Calculated properties

| formula | functional | remark | thermodynamic energy threshold E<sub>thr</sub> at 0 K [eV] |
|---|---|---|---|
| the gas-phase dissociative electron attachment e⁻ + Ge(tBu)Cl3 → GeCl3 + tBu⁻ | B2GP-PLYP-D3(BJ)//ωB97X-D3(BJ) | not checked against measurements | 3.33 |